DFT results

Crystal	Symmetry	Method	Result
CoNi2Pt	I-4m2	DFT-r2SCAN	net magnetization 0.94 T; spin polarization at EF -71 %
C20H12CuN2O4	C2/c	r²SCAN+rVV10	net magnetization 0.030 T
VAu₇	No. 225	DFT-r2SCAN	net magnetization 0.29 T; spin polarization at EF 24 %
NaMg3(CO3)4	R32	DFT-r2SCAN	net magnetization 0.057 T; spin polarization at EF -100 %
Rb₂U₃Se₈	No. 12	r²SCAN+rVV10	net magnetization 0.050 T
AgGaCr₄Se₈	No. 216	DFT-r2SCAN	net magnetization 0.46 T
Sc5Sn	Cmmm	DFT-r2SCAN	net magnetization 0.23 T; spin polarization at EF 36 %
LaTiF6	Immm	r²SCAN+U	net magnetization 0.073 T
La₂Ni₁₆Cu	No. 160	DFT-r2SCAN	net magnetization 0.38 T; spin polarization at EF -69 %
SrMn₂O₆	No. 162	r²SCAN+U	net magnetization 0.41 T; spin polarization at EF 100 %
Rb₄Sc₃USe₈	No. 166	r²SCAN+rVV10	net magnetization 0.077 T; spin polarization at EF 91 %
SnW₃(PO₄)₆	No. 1	r²SCAN+U	net magnetization 0.098 T